Calculated properties

## Cd₃Zn₂S₅ [C2], (100) surface plane, d_slab = 8.9 Å
DFT (LDA) results
EA: 4.79 eV

## PbCdSTe [R3m], (11-20) surface, 6.3 Å film
DFT-PBEsol results
EA: 3.25 eV

## Ca3VN3 [Cmcm], (001) surface, 10.0 Å film
HISS results
EA: 2.01 eV

## Ba2Si [Pnma], (010) surface, 7.9 Å film
DFT-PBEsol results
EA: 2.22 eV

## CsLuTe₂ [R-3m], (11-20) surface plane, d_slab = 8.8 Å
DFT-PBEsol results
EA: 2.61 eV

## NaLiTa₂S₄ [P-3m1], (11-20) surface plane, d_slab = 8.3 Å
r2SCAN+D3(BJ)-ATM results
EA: 3.52 eV

## Y₂SSeH₂ [P-3m1], (11-20) surface plane, d_slab = 7.5 Å
DFT-PBEsol results
EA: 3.20 eV

## V₂Se₃, isolated sheet
HISS results
remark: doubtful: the k-points may have missed a band edge, or a crossing of bands
EA: 5.34 eV

## Pb2CdS3 [Cmcm], (001) surface, 5.8 Å film
MS1 results
EA: 2.99 eV

## TiS₂ (titanium disulphide) [P6₃mc], isolated sheet, 1-layer
rVV10 results
EA: 5.84 eV

## Li2AgAsS4 [I-42m], (100) surface, 13.9 Å film
DFT (r2SCAN) results
EA: 4.70 eV

## CsCNSe [Pnma], (010) surface, 9.5 Å film
DFT (r2SCAN) results
EA: 1.03 eV